crystal, space group, method, result
Fe3GaO6, Pna21, r2SCAN+U, maximum magnetic moment on an individual atom 3.89 Bohr magnetons; magnetization 0.00 T; FM stabilisation energy against the most favourable competing order -197 meV per magnetic atom
SrAu5Al2As, P4/mmm, r2SCAN meta-GGA, ρ 9.62 g/cc; energy relative to competing phases 179 meV atom⁻¹; cohesive energy per atom 3.61 eV per atom; Fermi-level density of states 0.26 per eV per atom
GeS2 (germanium disulfide), P-3m1, HSE06 hybrid DFT, calculated min. direct gap 2.02 eV
Ti17CrO3, R3m, DFT (PBEsol), ρ 4.94 g/cc; energy relative to competing phases 93 meV atom⁻¹; Fermi-level density of states 0.74 per eV per atom
Zn3GeO4, P212121, r2SCAN meta-GGA, average volume per atom 13.1 Å^3/atom
Sc4Si, Fm-3m, r2SCAN meta-GGA, average volume per atom 22.3 Å^3/atom
Sr3Zr2O7, I4/mmm, r2SCAN meta-GGA, net spin moment 0.00 μB/atom
NaSrSb, F-43m, r2SCAN meta-GGA, average volume per atom 37.1 Å^3/atom